Calculated properties

compound  space group  case  experiment  functional  remark  result
dipotassium pentasulfide (K₂S₅)  P2₁2₁2₁  -  -  r²SCAN+SOC  -  ratio of c-axis electrical conductivity to relaxation time at 900 K without doping 6e-05 ×10¹⁸ per Ω m s
zinc telluride (ZnTe)  P6₃mc  -  -  r²SCAN+rVV10  -  per-axis rms displacement of Te atoms from equilibrium at 0 K 0.040 Å
Zr₃GeO₈  I4̄2m  Gd-on-Zr substitution, Wyck. 2a, frac. coords. 0 0 0, most defect-favoring growth limit  -  r²SCAN with HSE06 band edges  -  defect formation energy at the valence band maximum (q = 0) 2.08 eV; defect formation energy at the valence band maximum (q = -1) 2.74 eV
O-form phosphoric anhydride  -  temperature: 300 K  -  DFT-r2SCAN  -  a-axis lattice thermal conductivity of a single 100 nm grain 5.5 W/(m·K); intragranular κ_lat along the b axis (grain size 100 nm) 3.7 W/(m·K); phonon thermal conductivity in the c direction inside one 100 nm grain 2.5 W/(m·K)
HfZrO4  Cmmm  Ta on Zr's site, in the growth that favours it most  -  r²SCAN with HSE06 band edges  further charges may be stable  defect formation energy at the valence band maximum (q = 0) 0.45 eV
PbTi3O7  P21/m  interstitial Ti, in the growth that favours it most  -  r²SCAN with HSE06 band edges  further charges may be stable  ΔHf (EF = E_VBM + Eg/2) -0.44 eV
γ-copper monobromide  F4̄3m  r2SCAN-optimized structure  band gap = 2.94 eV (cubic, 293 K)  G0W0@PBE  -  calculated energy gap 2.3 eV
Nb₂Mg₄O₉  P3̄c1  Nb on the Mg site, Wyckoff 4d, x = 1/3, y = 2/3, z = 0.31, chemical potentials most favourable to this defect  -  r²SCAN with HSE06 band edges  -  defect formation energy at the valence band maximum (q = -3) 16.78 eV